First-principles data

1. WO3(001) (monoclinic, clean surface), ordered monolayer of the thiol C11H24S (R-SH → RS* + H*, R = undecyl, H* on a surface anion), grafting density 3.69 molecules/nm², 2 per simulation cell: rev-vdW-DF2 (remark: this kind of calculation missed its lab check; such changes were mostly too negative; protons moved, so the layer isn't quite the equation's product) change in work function on coating (the step in the vacuum level, with no band bending) -1.91 eV
2. bare (100) surface of TiN, ordered monolayer of the carboxylic acid C13H26O2 (R-COOH → RCOO* + ½ H2, R = dodecyl), grafting density 3.74 molecules/nm², 1 per simulation cell: optB88-vdW on rev-vdW-DF2 geometries (remark: this kind of calculation missed its lab check; such changes were mostly too negative; noisy by about 0.05 eV) change in work function on coating 0.21 eV
3. pristine Ru(0001), ordered monolayer of the thiol C7H8S (R-SH → RS* + ½ H2, R = benzyl), grafting density 3.97 molecules/nm², 2 per simulation cell: BEEF-vdW on rev-vdW-DF2 geometries (remark: this kind of calculation missed its lab check; such changes were mostly too negative) change in work function on coating -1.74 eV
4. pristine Cu(100), ordered monolayer of the carboxylic acid C5H10O2 (R-COOH → RCOO* + ½ H2, R = butyl), grafting density 5.26 molecules/nm², 2 per simulation cell: r²SCAN+rVV10 on rev-vdW-DF2 geometries (remark: this kind of calculation missed its lab check; such changes were mostly too negative) change in work function on coating -0.94 eV
5. bare anatase TiO2(101) slab, ordered monolayer of the phosphonic acid C11H25O4P (R-PO(OH)2 → RPO3H* + H*, R = 11-hydroxyundecyl, H* on a surface anion), grafting density 2.58 molecules/nm², 1 per simulation cell: r²SCAN+rVV10 on rev-vdW-DF2 geometries (remark: this kind of calculation missed its lab check; such changes were mostly too negative) change in work function on coating (the step in the vacuum level, with no band bending) -0.76 eV
6. pristine Ag(111), ordered monolayer of the thiol C12H10S (R-SH → RS* + ½ H2, R = biphenyl-4-yl), grafting density 4.63 molecules/nm², 2 per simulation cell: BEEF-vdW on rev-vdW-DF2 geometries (remark: this kind of calculation missed its lab check; without the metal adatoms that real thiolates bind; such changes were mostly too negative) change in work function on coating -0.47 eV
7. HfO2(-111) (monoclinic, clean surface), ordered monolayer of the alcohol C8H18O (R-OH → RO* + H*, R = octyl, H* on a surface anion), grafting density 2.29 molecules/nm², 1 per simulation cell: r²SCAN+rVV10 on rev-vdW-DF2 geometries (remark: this kind of calculation missed its lab check; such changes were mostly too negative) change in work function on coating (the step in the vacuum level, with no band bending) -0.80 eV
8. bare α-Al2O3(0001), ordered monolayer of the thiol C11H24S (R-SH → RS* + H*, R = undecyl, H* on a surface anion), 3.41 molecules per nm², 2 per cell: optB88-vdW on rev-vdW-DF2 geometries (remark: this kind of calculation missed its lab check; such changes were mostly too negative) change in work function on coating (the step in the vacuum level, with no band bending) 0.94 eV